* Ga2GeO5 [Cmcm]: DFT (r2SCAN) cell volume per atom 11 Å³ per atom
* Zr4CoNiPt2 [Pm, no. 6]: hybrid DFT (HSE06) cell volume per atom 18 Å³ per atom
* CdPdPt2O6 [Cmmm]: HSE03 computed widest DOS gap near the Fermi level EF 1.784 eV, computed occupied-unoccupied gap 1.784 eV
* MgIn6Sn2(11-20) [P-3m1, no. 164], 10.3 Å film: DFT (PBEsol) E_surf 0.4 J/m^2